| Compound | Symmetry | System | Functional | Remark | Result |
|---|---|---|---|---|---|
| bare Si(100) slab with p(2×2) dimer buckling | - | C atom (bonded to O and 2 C, and to Si of the surface) of intact adsorbed acetylacetone (enol), coverage 0.85 × 10¹⁴ cm⁻² | r2SCAN ΔSCF on r2SCAN+rVV10 geometries | not checked against measurements; at best metastable, as a reacted form is lower | C 1s CLS (ref. C in gas-phase acacH, bonded to O and 2 C, heavy-neighbour distances 1.31, 1.38 and 1.49 Å) -2.23 eV; initial-state part of the C 1s shift (relative to C bonded to O and 2 C in gaseous Hacac, 1.31, 1.38 and 1.49 Å from its heavy neighbours) -0.09 eV; final-state (screening) part of the C 1s shift (relative to C bonded to O and 2 C in gaseous Hacac, 1.31, 1.38 and 1.49 Å from its heavy neighbours) -2.14 eV |
| yttrium-doped wurtzite AlN (8.33% of cation sites) | - | (0001) film, in-plane biaxial strain +2%, a single quasi-random Al44Y4N48 configuration | DFT (LDA) | the same calculation in r2SCAN+rVV10 missed its lab check | ε∞ (E ⊥ c) 4.81; extraordinary component of the high-frequency dielectric tensor, E ∥ c 4.98 |
| As in place of N at the 180° domain wall on (11-20) in wurtzite AlN | - | the armchair inversion boundary, charge 0, one defect per 107 Å² of wall, wall moving held flat | r2SCAN on r2SCAN+rVV10 geometries | not checked against measurements | domain-wall step barrier through the defect, easier direction 1.810 eV; E_a for the wall step through the defect, harder direction 1.810 eV; largest overall uphill energy for the domain wall to get past the defect, easier of the two directions 2.254 eV; largest overall uphill energy for the domain wall to get past the defect, harder of the two directions 2.254 eV; E_b of the pristine domain wall (same wall area) 2.048 eV |
| SiO2 | P3121 | α-quartz structure, in biaxial tension in (11-20), equal strains in the plane, free along its normal | DFT-r2SCAN | past the first instability in r2SCAN | ΔV/V_0 at 26% biaxial strain 27.1 %; ΔV/V_0 at 26.5% biaxial strain 27.7 % |
| a-HfO2 (6.7 OH/nm²) | - | reaction [CH3S]* + Hf(NMe2)4 → NMe2* + [CH3S]Hf(NMe2)3 (Hf(NMe2)4 = tetrakis(dimethylamido)hafnium) at a full inhibitor layer of methanethiol (bound by MeSH + OH* → CH3S* + H2O; 3.3 per nm²), less one molecule per cell,, 1.19 nm² supercell, gas pressure 10 Pa | transition-state theory on r2SCAN+rVV10 | not checked against measurements; from a constrained structure, not a true saddle; in the adsorbed product the ligand only bridges to the surface; one patch of a glass that a learned potential made; the products lie above the transition state; with estimated vibrations | base-10 logarithm of the per-site net rate in s⁻¹ at 150 °C, assuming no competing reactions 0.6; base-10 logarithm of the per-site net rate in s⁻¹ at 250 °C, assuming no competing reactions 1.0; base-10 logarithm of the per-site net rate in s⁻¹ at 350 °C, assuming no competing reactions 1.2 |
| the aqueous conversion of [Hf(C2H3O2)(OH)3(H2O)2] (distorted octahedral, singlet, ligand bound by 1 carboxyl O) to [Hf(C2H3O2)(OH)3(H2O)2] (pentagonal bipyramidal, singlet, ligand bound by 2 carboxyl O) | - | ligand, in any protonation state: acetate | r2SCAN-D4/SMD//B3LYP-D4 with no outer waters | not checked against measurements | standard ΔG at 25 °C 8.9 kJ mol⁻¹ |
| amorphous InGaZnO4 with a low mass density of 5.53 g cm⁻³ | - | Zn atom (bonded to 4 O at 1.84 to 2.15 Å), melt-quench model no. 3, without defects | DFT-r2SCAN | such values missed their lab check; a learned potential made the glass | ⁶⁷Zn quadrupole coupling C_Q (eQV_zz/h) -35.8 MHz; electric-field-gradient (EFG) asymmetry η 0.53 |
| clean Si(001)-2×1, strained by −1.5% in its plane | - | reaction In (adatom) + Si (top layer) → In (top layer) + Si (adatom) (an adatom's exchange into the top layer), 2.29 nm² cell | transition-state theory on r2SCAN+rVV10 | not checked against measurements | log10 of the rate constant in s⁻¹ at 400 °C -0.6; log10 of the rate constant in s⁻¹ at 600 °C 2.4; log10 of the rate constant in s⁻¹ at 800 °C 4.3; log10 of the rate constant in s⁻¹ at 1000 °C 5.6 |
| pristine TiN(100) compared to amorphous Si3N4 bearing NH2 (4.3 nm⁻²) and NH (4.3 nm⁻²) | - | initial uptake of tricarbonyl(trimethylenemethane)ruthenium after the inhibitor hexanethiol (100 Pa; a full layer wherever it stays), P_prec = 10 Pa | transition-state theory on optB88-vdW//r2SCAN+rVV10 (no better than guessing on published processes) | r2SCAN+rVV10 missed its lab check on sticking probabilities; first steps on ideal surfaces, not a film's selectivity; one patch of a glass that a learned potential made; the limits are for a further step that takes 1 s or no time; the slab has a lower form; this approach missed its lab check on selectivity; uptake on Si3N4 is rough; uptake on TiN(100) may be too low | lower limit of log10(uptake rate on TiN(100) / uptake rate on Si3N4) at 150 °C -76.8; lower limit of log10(uptake rate on TiN(100) / uptake rate on Si3N4) at 250 °C -62.5; log10(r_TiN(100)/r_Si3N4) upper bound (150 °C) -72.0; log10(r_TiN(100)/r_Si3N4) upper bound (250 °C) -57.2 |
| loss of one H atom from adsorbed CHC(C)O to the Mo(111) surface, leaving CC(C)O* and H* | - | - | rev-vdW-DF2 | this method missed its lab check | barrier height from the adsorbed reactant to the transition state 1.23 eV |
| Re2Al | I4/mmm | 0.2 at.% excess Al | PBEsol + dilute-defect thermodynamics | the same calculation in r2SCAN missed its lab check on diffusion in compounds; a lower path may exist | Q_eff ∥ c (300 °C, Al antisite-vacancy pair, formation + migration) 5.59 eV; effective E_a of diffusion by the divacancy mechanism at 300 °C, c direction, sum of formation and migration energies 10.58 eV; effective diffusion activation energy, interstitial Al, c direction, 300 °C, including formation and migration contributions 7.63 eV; effective diffusion activation energy, interstitial Re, c direction, 300 °C, including formation and migration contributions 9.44 eV |
| Ru2Si | Pnma | ideal stoichiometry | r2SCAN + transition-state theory with r2SCAN vibrations | this method missed its lab check on diffusion in compounds; a lower path may exist | Arrhenius activation energy of the c-axis mass-transport diffusion coefficient of Ru (not the tracer coefficient) at 300 °C 3.22 eV; log10 of the mass-transport (non-tracer) diffusion coefficient of Ru along the c axis in cm²/s at 100 °C -44.4; log10 of the mass-transport (non-tracer) diffusion coefficient of Ru along the c axis in cm²/s at 300 °C -29.2; log10 of the mass-transport (non-tracer) diffusion coefficient of Ru along the c axis in cm²/s at 400 °C -25.0; c-axis diffusion prefactor D_0 for net mass transport of Ru (non-tracer) 0.1 cm²/s; c-axis diffusion activation volume of Ru for net transport, not tracer diffusion 0.98 atomic volumes |